Simulation summary

## nitrogen incorporated in place of oxygen in an amorphous InGaZnO4 network quenched at 3 kelvin per picosecond, O position with an original first shell of Ga at 1.87 Å, Zn at 2.06 Å and In at 2.12 Å, E_C − E_F = 0, w.r.t. ½N2 and ½O2
HISS results
remark: a learned potential made the glass; not checked against measurements, and a related check on crystals missed; one site in one model
E_f (q = +1): 6.09 eV
E_f (q = -1): 3.08 eV

## SiHCl adsorbate on the silicon-terminated (111) face of TiSi2 in the C54 structure
r²SCAN+rVV10//rev-vdW-DF2 results
remark: the same calculation in rev-vdW-DF2 missed its lab check; some starts fell apart, so it may be short-lived
ΔE_f (vs. SiH4(g), HCl(g), H2(g)): -1.34 eV